PBE gives Pt5Pd in P-6m2 a density of states within about 0.2 eV of the Fermi energy of 1.926 states/eV per atom. LDA gives CuGaF4 in Cmmm (remark: doubtful) a density of states within about 0.2 eV of the Fermi energy of 0.227 states/eV per atom. vdW-DF-cx predicts that Al4C2Sn in R3m has a density of states within about 0.2 eV of the Fermi energy of 0.234 states/eV per atom. PBEsol predicts that Mn2PI in P3m1 (remark: not the ground state) has a density of states within about 0.2 eV of the Fermi energy of 0.858 states/eV per atom, an average electron speed at the Fermi level of 2.227 10⁵ m/s, a spin polarisation in the vicinity of the Fermi level of -40.34 % and a highest spin magnetic moment among all atomic sites of 3.902 μB. PBE gives Ta2NbN3 in P-6 (+1% biaxial strain in the (10-10) plane) (remark: doubtful: the average over energy may be far from the value at the Fermi level itself, and can even change the other way) a density of states within about 0.2 eV of the Fermi energy of 0.112 states/eV per atom. rev-vdW-DF2 gives ReMoS2Se2 in P3m1 a density of states within about 0.2 eV of the Fermi energy of 0.522 states/eV per atom. LDA gives SnVSe4 in P-3m1 (+1.5% equibiaxial strain in (0001)) a density of states within about 0.2 eV of the Fermi energy of 0.533 states/eV per atom, a spin polarisation in the vicinity of the Fermi level of 74.18 % and a highest spin magnetic moment among all atomic sites of 1.464 μB. r²SCAN gives ZrCo2BaO6 in P4/mmm (remark: doubtful) a density of states within about 0.2 eV of the Fermi energy of 0.155 states/eV per atom.